At the GGA-PBE level, Al2S3 (space group R-3c, rhombohedral) (+3% biaxial strain in the (0001) plane, other dimensions held) shows a strain energy E_s of 21.72 meV per atom and a mean in-plane normal stress in the tension-positive convention of 6.264 GPa.

At the MACE-MPA-0 (machine-learned potential) level, LaCrTeO6 (space group P-31c) (+1.5% uniaxial strain along [11-20]) shows a strain energy E_s of 1.552 meV per atom and an axial stress under uniaxial loading (tensile positive) of 2.451 GPa.

At the GFN1-xTB (tight binding) level, CoNi3Si8 (space group Pmmm, orthorhombic) (+1.5% biaxial strain in the (001) plane) shows a strain energy E_s of 2.286 meV per atom and a mean in-plane normal stress in the tension-positive convention of 1.806 GPa.

According to EAM (force field), ordered W0.4Mo0.6 (space group C2/m, monoclinic) (+0.75% uniaxial strain along [100]) has a strain energy E_s of 1.018 meV per atom and an axial stress under uniaxial loading (tensile positive) of 2.749 GPa.

According to LDA, BaSrTi2O6 (space group P4/mmm, tetragonal) (+1.5% biaxial strain in the (001) plane, other dimensions held) has a strain energy E_s of 7.096 meV per atom and a mean in-plane normal stress in the tension-positive convention of 6.524 GPa.

At the MEAM (force field) level, PtNi2 (space group I4/mmm, tetragonal) (+0.8% uniaxial strain along [110]) (remark: doubtful: it relaxed to a cell whose proportions differ from the given one's by over 8%) shows a strain energy E_s of 0.195 meV per atom and an axial stress under uniaxial loading (tensile positive) of 0.634 GPa.

According to MACE-MPA-0 (machine-learned potential), In2GaAlO6 (space group P-6m2, hexagonal) (-1% biaxial strain in the (11-20) plane) has a strain energy E_s of 1.846 meV per atom and a mean in-plane normal stress in the tension-positive convention of -2.537 GPa.

According to PET-OMat-S (machine-learned potential), ordered Cd0.5Zn0.5Te (space group P3m1, trigonal) (-2.4% biaxial strain in the (0001) plane, other dimensions held) has a strain energy E_s of 11.16 meV per atom and a mean in-plane normal stress in the tension-positive convention of -2.384 GPa.

At the CHGNet 0.3.0 (machine-learned potential) level, HfTiSi2 (space group Pmc21) (-2.4% uniaxial strain along [100]) shows a strain energy E_s of 1.870 meV per atom and an axial stress under uniaxial loading (tensile positive) of -1.782 GPa.

At the PET-OMat-S (machine-learned potential) level, InGaAl2P4 (space group P3m1) (+1.5% biaxial strain in the (0001) plane) shows a strain energy E_s of 4.954 meV per atom and a mean in-plane normal stress in the tension-positive convention of 2.325 GPa.

At the GGA-PBEsol level, high quartz (SiO2) (-3% biaxial strain in the (11-20) plane) shows a strain energy E_s of 16.78 meV per atom and a mean in-plane normal stress in the tension-positive convention of -6.042 GPa.

According to MACE-MPA-0+D3(BJ) (machine-learned potential), AlAsO4 (space group I-4) (+1.6% biaxial strain in the (001) plane) has a strain energy E_s of 0.809 meV per atom and a mean in-plane normal stress in the tension-positive convention of 0.496 GPa.

According to MACE-MPA-0 (machine-learned potential), Fe2Pt3Ni3 (space group P4mm, tetragonal) (+1.5% biaxial strain in the (001) plane, other dimensions held) has a strain energy E_s of 8.760 meV per atom and a mean in-plane normal stress in the tension-positive convention of 6.794 GPa.

At the GGA-PBEsol level, Pb2NbTiO6 (space group P4/mmm) (+3.6% biaxial strain in the (110) plane, other dimensions held) shows a strain energy E_s of 39.95 meV per atom and a mean in-plane normal stress in the tension-positive convention of 12.94 GPa.

At the rigid-ion Morse (force field) level, Ruddlesden-Popper Ba2ZrO4 (space group I4/mmm) (+1.5% uniaxial strain along [110]) shows a strain energy E_s of 1.979 meV per atom and an axial stress under uniaxial loading (tensile positive) of 2.474 GPa.

At the MACE-MPA-0 (machine-learned potential) level, Ba2SrTi3O9 (space group P3m1, trigonal) (-0.75% biaxial strain in the (001) plane) shows a strain energy E_s of 0.739 meV per atom and a mean in-plane normal stress in the tension-positive convention of -1.599 GPa.

At the GGA-PBE level, NbTi3O8 (space group Pmm2, orthorhombic) (-1.2% biaxial strain in the (010) plane) shows a strain energy E_s of 3.222 meV per atom and a mean in-plane normal stress in the tension-positive convention of -2.254 GPa.

At the MACE-MPA-0 (machine-learned potential) level, AlSi2O6 (space group C222, orthorhombic) (-2% biaxial strain in the (001) plane) shows a strain energy E_s of 2.453 meV per atom and a mean in-plane normal stress in the tension-positive convention of -1.239 GPa.

According to GGA-PBEsol, a 2D sheet of NbCoTe2 (+1% biaxial strain in its plane) has a strain energy E_s of 2.234 meV per atom and an avg. in-plane σ_2D (tension > 0) of 1.196 N/m.

At the AM05 level, epsilon-TaN (space group P-62m, hexagonal) (-3% biaxial strain in the (0001) plane) shows a strain energy E_s of 46.70 meV per atom and a mean in-plane normal stress in the tension-positive convention of -23.14 GPa.

At the r²SCAN level, ordered Mg0.5Cd0.5Se (space group R3m, rhombohedral) (+0.5% biaxial strain in the (10-10) plane) shows a strain energy E_s of 0.312 meV per atom and a mean in-plane normal stress in the tension-positive convention of 0.359 GPa.

According to SevenNet-l3i5 (machine-learned potential), BaPbSn2O6 (space group P4/mmm, tetragonal) (-1% uniaxial strain along [100]) has a strain energy E_s of 0.995 meV per atom and an axial stress under uniaxial loading (tensile positive) of -2.247 GPa.

According to GFN1-xTB (tight binding), h-BN (space group P63/mmc) (+1% uniaxial strain along [1-100]) has a strain energy E_s of 2.182 meV per atom and an axial stress under uniaxial loading (tensile positive) of 7.609 GPa.

According to r²SCAN, Ge2ZrTiO8 (space group P2) (-1.5% biaxial strain in the (001) plane) has a strain energy E_s of 4.853 meV per atom and a mean in-plane normal stress in the tension-positive convention of -4.229 GPa.

At the PET-MAD-S 1.6 (machine-learned potential) level, YSc2AlN4 (space group C2, monoclinic) (+0.75% biaxial strain in the (100) plane) shows a strain energy E_s of 1.866 meV per atom and a mean in-plane normal stress in the tension-positive convention of 3.347 GPa.

At the GFN1-xTB (tight binding) level, PbSi5N8 (space group R-3m, rhombohedral) (-0.75% biaxial strain in the (0001) plane) shows a strain energy E_s of 1.612 meV per atom and a mean in-plane normal stress in the tension-positive convention of -3.587 GPa.

According to MEAM (force field), NiPt (space group R-3m, rhombohedral) (+4.5% shear strain between [0001] and [11-20]) has a strain energy E_s of 6.097 meV per atom and a shear stress of 3.293 GPa.

According to LDA, cubic SrF2 (-2% biaxial strain in the (110) plane) has a strain energy E_s of 6.442 meV per atom and a mean in-plane normal stress in the tension-positive convention of -2.993 GPa.

According to MACE-MPA-0 (machine-learned potential), a 2D sheet of MoTe2 (+3% uniaxial strain along a shortest lattice vector) has a strain energy E_s of 4.907 meV per atom and a σ_2D (uniaxial, tensile positive) of 1.373 N/m.

According to r²SCAN, WRu3O8 (space group P2/m, monoclinic) (+4.5% biaxial strain in the (001) plane) has a strain energy E_s of 35.71 meV per atom and a mean in-plane normal stress in the tension-positive convention of 12.05 GPa.

According to LDA, ordered Hf0.25Ti0.75O2 (space group C222, orthorhombic) (+1.2% uniaxial strain along [010]) has a strain energy E_s of 0.517 meV per atom and an axial stress under uniaxial loading (tensile positive) of 1.386 GPa.

According to GGA-PBE, a 2D sheet of GeBiSbTe4 (+2% uniaxial strain in its plane, at right angles to a shortest lattice vector) has a strain energy E_s of 2.048 meV per atom and a σ_2D (uniaxial, tensile positive) of 1.521 N/m.